crystal	symmetry	system	functional	calculated E$_{gap}$ [eV]	measured
MgAu$_2$SiS$_4$	I$\bar{4}$2m	-	HSE06	1.66	-
C10H6Te2	P-1	at 0.5 GPa	HSE06+D3	2.68	-
LuTiZr$_6$	P$\bar{6}$m2	-	PBEsol	0.00	-
C$_3$H$_3$IO$_2$	Cmce	pressure: 1.5 GPa	PBEsol0	4.06	-
stibivanite (Sb2VO5)	C2/c	no spin	mTASK	0.00	-
NaZnAs	P6$_3$/mmc	-	r²SCANh	1.43	-
Nb$_4$TiC$_3$	P6$_3$/mmc	-	vdW-DF2	0.00	-
HfPdSi	Pnma	-3% (001) biaxial strain	HSE03	0.00	-
orthorhombic Cu2ZnGeS3Te	Aem2, #39	-	HSE06	0.68	-
Ca$_2$HgO$_3$	P$\bar{3}$m1	-	HSE06	2.53	-
Cd2CrAl3O8	R-3m	-	HSE06	4.13	-
Cd$_3$CaO$_4$	Cmmm	biaxially strained by +1% in the (001) plane, cell otherwise fixed	B1WC	1.31	-
Zr$_2$Nb$_3$CrN$_6$	P3m1	opposite spins on successive (10$\bar{1}$0) layers	HSE03	0.00	-
U$_2$SbN$_2$	P$\bar{3}$m1	-	HSE12	0.00	-
CrPt$_3$	P6$_3$/mmc	spin spiral with a rotation angle of 90°	AM05	0.00	-
zinc-blende HgSe	F-43m	+1.5% shear strain between [001] and [110]	revTPSS	0.00	unstrained HgSe (F-43m): band gap 0.0 eV (zero-gap material)